{"formula": "tetragonal Li6MoN4", "sg": "P42/nmc, No. 137", "xc": "r2SCAN", "DOS effective mass md* of the conduction band [m₀]": 3.2, "CB effective density of states at 300 K [cm^-3]": 1.4e+20, "gap to the next-higher conduction band [eV]": 0.05, "hole mass [m₀]": 1.7, "mh* (DOS) [m₀]": 2.4, "VB effective density of states at 300 K [cm^-3]": 9.2e+19}